DFT results

a-InGaZnO4 at a low density of 5.53 g/cm³, Ga atom (with a share of the trapped electrons; neighbours O at 1.84, 1.85 and 1.89 Å; nearest metal Zn at 2.57 Å; 1.68 Å from the defect) at an O vacancy (charge 0; the missing O was bonded to 1 In, 1 Ga and 1 Zn; nearest metals Zn at 1.4 Å, Ga at 1.7 Å, In at 1.9 Å, Zn at 2.8 Å and Zn at 3.4 Å) by r²SCAN (remark: a learned potential made the glass) -> ns(defect) − ns(no defect) within the same atom's sphere 0.06